Simulation summary

A surface N atom (bonded to 2 Al, and to S of the adsorbate; 0.4 Å above the adsorbate-free surface's top heavy atom) beside reacted SF6 (split into F3S (on N) and 3 × F (on Al)) on AlN(10-10) (clean surface) (coverage 1.08 per nm²) was studied in r2SCAN ΔSCF on r2SCAN+rVV10 geometries (remark: its lab check passed, but had no case like this; other products may be lower; less sure, as electrons probably drifted into a level that the hole pulls down), where its N 1s BE (vs. E$_{vac}$ of the adsorbate-free surface, one-point calibration to experiment) equals 405.25 eV, its XPS chemical shift of N 1s from the substrate component equals 4.14 eV and its relaxation contribution to the N 1s chemical shift with respect to the substrate peak equals 0.51 eV.
The reaction SiH2I2 → SiH2I* + I* on a-Si$_3$N$_4$ surface bearing 4.3 NH$_2$ groups and 4.3 NH groups per nm² (1.16 nm² cell) was studied in r2SCAN+rVV10 (remark: its edge-sharing tetrahedra may be unusually reactive; one patch of a glass that a learned potential made; the slab has a lower form), where its length of the new Si-N bond in the product (shorter of two) equals 1.84 Å and its length of the new Si-N bond in the product (longer of two) equals 1.96 Å.
a single In impurity atom in glassy SiOₓ with x = 1.5 (charge 0, mean over cells' lowest sites) was studied in r2SCAN meta-GGA (remark: not checked against measurements; the glass is a bond-switching model), where its solution energy relative to bulk In equals 1.61 eV and its E$_{sol}$ (ref. free In atom) equals -0.78 eV.
Ge on Ga's site next to a vacancy of Ga in wurtzite GaN [P63mc] (charge 0, spin 1, about C1 symmetry, nucleus: Ga with 4 N at 1.92 to 1.95 Å, 1.92 Å from the atom with the most spin, the lower in isotropic coupling's size of 2 such) was studied in DD-PBE0 on HSE06 geometries (remark: the isotropic part lacks core polarization), where its ⁶⁹Ga isotropic hyperfine coupling equals -48.9 MHz and its Ga-69 dipolar hyperfine constant A$_{dip}$ (A∥ = A$_{iso}$ + 2A_dip) equals 0.44 MHz.
Within ωB97M-V//r2SCAN+rVV10, Ti(OiPr)4 adsorbed on bare monoclinic ZrO2(-111) (coverage 0.56 per nm², reacted: split into TiC9H21O3 (on O and Zr) and C3H7O (on Zr), 1 Ti-O bond opened) (remark: not checked against measurements; other products may be lower) is found to have an adsorption energy of the reacted state relative to the gas-phase molecule (negative if exothermic) of -4.05 eV.
An O atom (neighbours Ga at 1.89 Å (which has 3 O), Zn at 1.98 Å (4 O), Zn at 2.07 Å (4 O), In at 2.27 Å (6 O); 2.43 Å from the defect) at an O vacancy (charge 0; the missing O was bonded to 2 Ga and 1 Zn; nearest metals Ga at 1.4 Å, Ga at 1.4 Å, Zn at 2.1 Å, In at 3.1 Å and Zn at 3.2 Å) in amorphous 1:1:2 indium-gallium-zinc oxide was studied in LAK ΔSCF on r2SCAN geometries (remark: not checked against measurements; a learned potential made the glass), where its O 1s chemical shift in binding energy, referenced to the average of all O sites in the defect-free film equals 0.24 eV.
Within DD-PBE0, amorphous indium zinc oxide (1:2 In:Zn) with one O replaced by N (at an O site originally bonded to In at 2.11 Å, In at 2.13 Å, In at 2.26 Å, In at 2.32 Å) (remark: a learned potential made the glass; not checked against measurements, and a related check on crystals missed; a single hole may be bound too weakly; one site in one model) is found to have an acceptor level (0/-1) below E$_c$ of 1.53 eV and an acceptor level (0/-1) above E$_v$ of 1.20 eV.
the gas-phase reaction Zr(OEt)4 → Zr(OH)(OEt)3 + C2H4 was studied in PBE0-D3(BJ) (remark: not checked against measurements), where its ΔH$_{rxn}$ at 298 K equals 77.1 kJ/mol and its ΔS(298 K, 1 bar) for the reaction equals 187 J/(mol K).
The reaction O-MoCl4* + Si2H6 → O-MoHCl3* + SiH2(SiH3)Cl (ligand swap with a co-reactant; following O-H* + MoCl5 → O-MoCl4* + HCl; the grafted Mo is bonded to one O of the surface) on α-cristobalite SiO$_2$(101) with 4.9 Q3 silanols (single Si-OH) per nm² (1.63 nm² cell) was studied in transition-state theory on HSE06-D3(BJ)//r2SCAN+rVV10 with a CCSD(T) cluster correction (remark: not checked against measurements), where its log10 of the reaction rate per free site in s⁻¹ from the gas at 1 Torr and 100 °C equals -3.9, its log10 of the reaction rate per free site in s⁻¹ from the gas at 1 Torr and 200 °C equals -2.8, its log10 of the reaction rate per free site in s⁻¹ from the gas at 1 Torr and 300 °C equals -2.1, its log10 of the reaction rate per free site in s⁻¹ from the gas at 1 Torr and 400 °C equals -1.5, its log10 k (s⁻¹) for barrier crossing from the adsorbed state, 100 °C equals 1.7 and its log10 k (s⁻¹) for barrier crossing from the adsorbed state, 200 °C equals 3.7.
Within r2SCAN-D4/SMD//B3LYP-D4, the aqueous cleavage of the Ga-O bond of Ga(OH)2(H2O)-OZn(OH)(H2O)2 (a cluster model of an oxide of In, Ga, Zn or Sn, such as IGZO or ITO) by oxalic acid (3 further explicit waters, etchant at 1 mol/L, a path on which the metal first binds the new group) (remark: this method missed its lab check; no saddle was found, so a constrained structure stands in for it; includes the metal's uptake of water; the metal may hold too few waters; forms with a further bridge, which can be much lower, were left out) is found to have a ΔG of TS2 vs. separated reactants (Ga–O formation, 25 °C) of -40.7 kJ/mol and a G(TS4) − G(separated reactants) for Ga-O cleavage at 25 °C of -31.2 kJ/mol.
the gas-phase ion-pair formation e⁻ + PtMe2(cod) → PtMe(cod)⁺ + CH3⁻ + e⁻ (cod: 1,5-cyclooctadiene) was studied in PBE0-D3(BJ)//ωB97X-D3(BJ) (remark: not checked against measurements), where its E$_{th}$ (thermochemical, 0 K) equals 8.91 eV.
Within ωB97M-V//ωB97X-D3(BJ), the fragmentation of gaseous GeCl(NH$_2$)$_3$⁺ to Ge(NH$_2$)$_3$⁺ and a neutral Cl atom (remark: not checked against measurements) is found to have an E$_{diss}$ at 0 K of 1.26 eV.